{"compound": "triclinic Cu₂ZnSnTeSe₃", "space_group": "P1, No. 1", "method": "r2SCAN+rVV10", "computed bandgap [eV]": 0.12}